Simulation summary

With transition-state theory on optB88-vdW//r²SCAN+rVV10, we obtain for the reaction Hf(NEtMe)4 → C12H31HfN4* + H* (by C-H scission; Hf(NEtMe)4 = tetrakis(ethylmethylamido)hafnium) at a full inhibitor layer of trimethoxy(propyl)silane (bound by Si(nPr)(OMe)3 → SiC5H13O2* + CH2O* + ½ H2; 2.0 per nm²), less one molecule per cell, on bare tungsten(110) (1.48 nm² surface unit cell, gas-phase pressure of 10 Pa) (remark: not checked against measurements; an unconfirmed saddle; the reference layer relaxed to a lower form; with estimated vibrations) an Arrhenius activation energy referenced to the adsorbed state at 250 °C of 0.50 eV, a log10[k(250 °C)/s⁻¹] for the adsorbed precursor state reacting of 4.6, a base-10 logarithm of the reverse rate coefficient in s⁻¹ at 250 °C of 6.1 and a log10 of the reactive sticking coefficient at 250 °C of -1.7. With RPBE at r²SCAN's lattice, we obtain for the phosphorus-carbon pair (P$_{\mathrm{Si}}$–C$_{\mathrm{Si}}$) in 4H-SiC (space group P6$_3$mc) (4H polytype, charge +1, C1 symmetry, local vibrational mode: the 2nd highest of 7, mostly of atoms other than the defect's C and P, in a phonon gap) (remark: its lab check passed, but had no case like this) a harmonic vibrational wavenumber of 712 cm⁻¹. With rev-vdW-DF2, we obtain for the reaction Ru(MeCp)2(g) + 12 HCOOH(g) → Ru(s) + 24 CO(g) + 19 H2(g) (remark: this method missed its lab check, putting depositions too far uphill) a ΔE$_{elec}$ of reaction of 29.55 eV, a ΔG$_{rxn}$ (200 °C, each gas at 1 bar) of 4.62 eV, a ΔG$_{rxn}$ (300 °C, each gas at 1 bar) of 0.46 eV and a ΔG$_{rxn}$ (400 °C, each gas at 1 bar) of -3.72 eV. Calculations on chlorine on the fluorine site (Cl$_{\mathrm{F}}$) in rutile MgF$_2$ (at the chemical-potential limit giving the lowest formation energy, Δμ(Cl) = -3.24 eV, Δμ(F) = -5.76 eV (elemental references)) with r²SCAN with HSE06 band edges (remark: an unsure finite-size correction; not checked against measurements) yield an E$_{form}$ at the VBM (q = +2) of -0.90 eV. Calculations on C on O's site in monoclinic HfO2 (space group P21/c) (on the O site with 3 Hf neighbours at a mean 2.08 Å, net spin 0 μB at charge +6 and 1 μB at charge +5) with r2SCAN meta-GGA (remark: it has rearranged away from the named sites; one charge is never the lowest (negative U); an unsure charge correction; such energies were too low in their lab check) yield an E$_{em}$^vert (e⁻ capture, initial q = +6) of 1.13 eV. Calculations on a surface Mo atom (bonded to 10 Mo, and to N and Hf of the adsorbate; 0.2 Å above the adsorbate-free surface's top heavy atom) beside the adsorbed product of the step Hf(NMe2)4 → Hf(NMe2)3* + NMe2* on clean (110) surface of molybdenum (adsorption density 0.89 nm⁻²) with RPBE ΔSCF on r²SCAN+rVV10 geometries (remark: its lab check passed, but had no case like this; the product may have lower forms) yield a Mo 3d5/2 BE (vs. E$_F$, one-point calibration to experiment) of 227.84 eV and a Mo 3d5/2 binding energy shift relative to the substrate peak of -0.06 eV. Calculations on gaseous GeBrI (name: bromoiodogermylene) with binary-encounter-Bethe (BEB) theory on Hartree-Fock orbitals with an ωB97M-V threshold (remark: not checked against measurements) yield an electron-impact total ionization cross section (TICS) at 70 eV of 12.7 Å², an electron-impact total ionization cross section (TICS) at 100 eV of 11.6 Å², an electron-impact total ionization cross section (TICS) at 200 eV of 8.36 Å², an electron-impact total ionization cross section (TICS) at 500 eV of 4.57 Å² and an electron-impact total ionization cross section (TICS) at 1000 eV of 2.68 Å². Calculations on SiBr2I adsorbed on Si-terminated C54-TiSi2(111) with rev-vdW-DF2 yield a d$_{min}$(Si–Ti), adsorbate Si to surface Ti of 2.57 Å, a shortest Si(adsorbate)–Si(surface) bond length of 2.80 Å, a d$_{min}$(I–Si), adsorbate I to surface Si of 2.99 Å, a bromine–silicon bond length in the adsorbate of 2.30 Å and a silicon–iodine bond length in the adsorbate of 2.64 Å. Calculations on the gas-phase reaction Al(CH3CH(CH2)CH3)2I → Al(CH3CH(CH2)CH3)(CH3CHCH2)I + CH3 with rev-vdW-DF2//PBE0-D3(BJ) (remark: not checked against measurements) yield a 298 K enthalpy of reaction of 304.9 kJ/mol. With rev-vdW-DF2 with HSE06 band edges, we obtain for tungsten on the tin site (W$_{\mathrm{Sn}}$) in rutile SnO$_2$ (Δμ$_i$ = 0 for all elements, relative to the elemental phases) (remark: not checked against measurements) a defect formation energy E^f for a mid-gap Fermi level of -3.14 eV and a favoured charge state with the Fermi energy at the middle of the band gap of 2 e. With transition-state theory on r²SCAN+rVV10, we obtain for the reaction CH3S* + H* → MeSH at a full inhibitor layer of methanethiol (bound by MeSH + OH* → CH3S* + H2O; 4.5 per nm²) on a-Al$_2$O$_3$ with an OH site density of 7.2 sites/nm² (cell footprint 1.11 nm²) (remark: this method missed its lab check on layers' densities and losses; one patch of a glass that a learned potential made; the slab has a lower form; with estimated vibrations) an Arrhenius activation energy of the gaseous product's desorption step, 250 °C of 0.97 eV, a log10(A$_{des}$ / s⁻¹) for the gaseous product at 250 °C of 17.0 and a 250 °C desorption rate constant of the gaseous product, as log10(k/s⁻¹) of 7.6. With HSE06 (relaxed in HSE06), we obtain for N on O's site in amorphous In-Zn oxide (In:Zn = 1:5) (at an O site originally bonded to Zn at 1.93 Å, Zn at 1.99 Å, Zn at 2.04 Å, Zn at 2.07 Å) (remark: a learned potential made the glass; not checked against measurements, and a related check on crystals missed; one site in one model) an E$_{CBM}$ - E(+/0) of 0.06 eV, an E$_{CBM}$ - E(0/−) of 0.48 eV, an E(+/−) - E$_{VBM}$ of 1.72 eV, an E(+/0) - E$_{VBM}$ of 1.93 eV and an E(0/−) - E$_{VBM}$ of 1.51 eV. Calculations on the HCl/TiSi(210) adsorption system (Si-terminated surface, crystal axes chosen so that b < c < a) with rev-vdW-DF2 (remark: this method missed its lab check on binding energies) yield a harmonic ΔG$_{ads}$ at 200 °C, 10 Pa of 0.55 eV, a harmonic ΔG$_{ads}$ at 300 °C, 10 Pa of 0.75 eV and a harmonic ΔG$_{ads}$ at 400 °C, 10 Pa of 0.95 eV. Calculations on the reaction SiH2Cl2(g) → SiH2Cl* + Cl* (dissociative adsorption) at two bonded surface atoms (bare Ge and bare Ge) on H-covered Ge(110) surface, apart from the reacting sites (cell cross-section 1.36 nm² parallel to the surface) with rev-vdW-DF2//r²SCAN+rVV10 (remark: r2SCAN+rVV10 missed its lab check on barriers) yield an activation energy from the adsorbed state of 0.54 eV, a transition state energy with respect to the isolated reactants of 0.23 eV, a reverse barrier height E$_b$,rev of 1.45 eV and an overall energy barrier (largest rise from any state to a later one) of 0.54 eV. Calculations on a Ga atom (bonded to 5 O; 3.73 Å from the defect) at interstitial H (charge -1; as H on metal; nearest metals Zn at 1.6 Å, In at 2.0 Å, In at 3.3 Å, Ga at 3.4 Å and In at 3.6 Å) in amorphous 2:2:1 indium-gallium-zinc oxide with LAK on r²SCAN geometries (remark: such values missed their lab check; a learned potential made the glass; usually not the lowest form at this charge; includes a lasting rearrangement of the glass) yield a ⁷¹Ga quadrupole coupling constant (C_Q) of 7.7 MHz. Calculations on WCl5 adsorbed on a full inhibitor layer of acetic acid (bound by AcOH + OH* → C2H3O2* + H2O; 3.4 per nm²), less one molecule per cell, on a-SiO$_2$ with an OH site density of 4.1 sites/nm² (cell footprint 1.45 nm²) with transition-state theory on HSE06-D3(BJ)//r²SCAN+rVV10 (remark: not checked against measurements; one patch of a glass that a learned potential made; the slab has a lower form; with estimated vibrations) yield an Arrhenius E$_a$ for molecular desorption at 400 °C of 1.26 eV, a log10[k$_{des}$,mol (s⁻¹)] at 250 °C of 5.7, a log10[k$_{des}$,mol (s⁻¹)] at 400 °C of 8.4 and a log10[k$_{des}$,mol (s⁻¹)] at 550 °C of 10.1. With DFT-LDA, we obtain for perovskite SrTiO3 with 1 La for Sr and 1 Al for Ti in 4 formula units (lowest arrangement found, (001) film at -1% biaxial strain, space group P2, pseudocubic axes a ≤ b) (remark: not checked against measurements; for one orientation of the dopants) a unit-cell edge length a of 3.787 Å, a b-axis length of 3.787 Å, a unit-cell dimension c of 3.875 Å, a V$_f$.u. of 55.58 Å^3 and a ⟨B–X–B⟩ angle (B = octahedral cation, X = bridging anion) of 170.6 deg. With r²SCAN+rVV10//rev-vdW-DF2, we obtain for COOH/CoSi$_2$(110) with mixed Co/Si termination (remark: the same calculation in rev-vdW-DF2 missed its lab check) an energy of formation from H$_2$O(g), CH$_4$(g) and H$_2$(g) of 1.19 eV. Calculations on a surface Ir atom (bonded to 9 Ir, and to O of the adsorbate; level with the adsorbate-free surface's top heavy atom) beside intact adsorbed N2O on clean (111) surface of iridium (adsorption density 0.98 nm⁻²) with r²SCAN+rVV10 (remark: at best metastable, as a reacted form is lower) yield a lower end of the Ir–Ir bond-length range of 2.69 Å, a maximum Ir–Ir bond length of 2.77 Å and an Ir–O(ads) bond length of 2.04 Å. Calculations on the gas-phase reaction Ir(thd)(CO)2 → Ir(CO)2 + thd (thd: 2,2,6,6-tetramethyl-3,5-heptanedionato) with a collision-limit estimate on ωB97M(2)//PBE0-D3(BJ) (remark: not checked against measurements; spin-orbit coupling is treated only roughly) yield a log10 of an upper bound on the high-pressure rate constant in s⁻¹ at 200 °C of -30.5, a log10 of an upper bound on the high-pressure rate constant in s⁻¹ at 300 °C of -21.5 and a log10 of an upper bound on the high-pressure rate constant in s⁻¹ at 400 °C of -15.1. With CCSD(T)//ωB97X-D3(BJ), we obtain for the gas-phase dissociative ionization e⁻ + BMe(NH3) → B(NH3)⁺ + CH3 + 2 e⁻ (remark: not checked against measurements) a thermodynamic energy threshold E$_{thr}$ at 0 K of 9.47 eV. Calculations on gaseous Rh(hfac)(C2H4)2 (name: bis(ethylene)(hexafluoroacetylacetonato)rhodium) with binary-encounter-Bethe (BEB) theory on Hartree-Fock orbitals with an ωB97M-V threshold (remark: not checked against measurements; Hartree-Fock's electronic state may differ from DFT's) yield a maximum of the total ionization cross section σ$_{ion}$(E) for electron collisions of 30.0 Å² and an electron energy at which the ionization cross section peaks of 96 eV. With scalar-relativistic r²SCAN, we obtain for a single gas-phase pair of neutral Na and Sn atoms (lowest-lying state found, unrestricted orbitals) a S² expectation value at an internuclear distance of 1.2 Å of 3.75, a S² expectation value at an internuclear distance of 1.3 Å of 3.75, a S² expectation value at an internuclear distance of 1.4 Å of 3.75, a S² expectation value at an internuclear distance of 1.5 Å of 3.75, a S² expectation value at an internuclear distance of 1.6 Å of 3.75 and a S² expectation value at an internuclear distance of 1.8 Å of 3.75. Calculations on the gas-phase dissociative ionization e⁻ + 1,3,5-C6H3F3 → C6H3F2 (SMILES Fc1c[c]cc(F)c1) + F⁺ + 2 e⁻ (parent molecule: 1,3,5-trifluorobenzene) with ωB97M-V//ωB97X-D3(BJ) yield a thermodynamic energy threshold E$_{thr}$ at 0 K of 22.92 eV. With HSE06 hybrid DFT, we obtain for the palladium interstitial (Pd$_{\mathrm{i}}$) in HfZrO$_4$ (space group Pc) (ordered phase of the alloy, lowest-energy point on the hopping path) (remark: a rival form or path lies close; not checked against measurements) a lowest principal value of the force dipole tensor at defect charge q = 0 (positive when it dilates the crystal) of 11.4 eV, a second-largest principal component of the elastic dipole tensor for charge state 0 (positive if the defect expands the lattice) of 20.4 eV and a largest principal value of the elastic dipole tensor in charge state 0 (positive for lattice expansion) of 29.4 eV. Calculations on (Sc, Li) co-doped rutile TiO$_2$ (2 Ti-site Sc and 2 interstitial Li in 8 f.u.) (most stable configuration found, cell and ions fully relaxed, C2 symmetry, ideal rutile axes (a ≤ b)) with DFT (PBEsol) (remark: the same calculation in PBEsol on the r2SCAN+rVV10 structure missed its lab check) yield an a-axis high-frequency permittivity ε$_∞$ of 5.63, an ion-clamped dielectric constant along b of 5.76 and a cc component of the high-frequency dielectric tensor ε$_∞$ of 6.54. With r²SCAN on HSE06 geometries, we obtain for copper on the silicon site (Cu$_{\mathrm{Si}}$) in sinoite (Si$_2$N$_2$O) (charge +1, spin 2, about C1 symmetry, nucleus: N with 2 Si at 1.74 to 1.75 Å and 1 Cu at 1.88 Å, 1.88 Å from the atom with the most spin) (remark: in a test radical the isotropic part was over 25% off the all-electron value) an a$_{iso}$(¹⁴N) of 14.6 MHz and a nitrogen-14 anisotropic hyperfine parameter (A∥ − a)/2 of 5.53 MHz. Calculations on Ta(NH$_2$)Br$_3$* → Ta(NH)Br$_3$* + H* on the N-terminated ε-TaN(10$\bar{1}$1) surface with r²SCAN+rVV10//rev-vdW-DF2 (remark: this method puts whole depositions too far uphill) yield a reaction energy for separately adsorbed reactants and products of -0.98 eV. Calculations on interstitial Ar in TiN (space group Fm-3m) (another low site, Ar takes a site of N and pushes that atom out, Ar next to 4 N and 6 Ti, host N displaced off the lattice sites, 0.55 Å from the nearest ideal N site) with r2SCAN meta-GGA (remark: not checked against measurements; the small cell strains the interstitial, raising its energy) yield a relative energy (above r2SCAN's most stable site, which has Ar next to 6 N and 6 Ti, host N displaced off the lattice sites; without zero-point energy) of 0.07 eV. Calculations on the intermediate in the aqueous cleavage of the Ge-Sn bond of GeH2(OH)-SnH3 (a cluster model of GeSn) by water (3 further explicit waters, in pure water, direct path with no adduct; at this point: with the bond broken and a new group on the center) with ωB97M-V/SMD//B3LYP-D4 yield an IAO-derived charge of the germanium center of 1.19 e and a leaving Sn atom charge (IAO) of -0.16 e. Calculations on a fully strained (unrelaxed in-plane) epitaxial Ir layer on Pd(111) (3 ML) with r²SCAN+rVV10 (remark: the program warned about an electronic state; the slab's magnetism may be an artefact) yield an E$_{vac}$ − E$_F$ of 5.52 eV, a d$_{min}$ between first-ML atoms and substrate Pd of 2.74 Å, a Bader charge q per atom, first atomic layer of -0.01 e, a layer-resolved Hirshfeld spin moment per atom of the top layer, absolute value of 0.04 μB and a top-layer ε$_d$ relative to E$_F$ of -2.24 eV. With PBE0-D3(BJ)//ωB97X-D3(BJ), we obtain for gaseous InBr3 (name: indium tribromide) (remark: not checked against measurements) an ionization energy without geometry relaxation of 10.40 eV, an adiabatic ionization energy of 10.02 eV, a vertical electron affinity of 1.31 eV, an adiabatic electron affinity EA_ad of 2.45 eV and an anion VDE of 3.32 eV.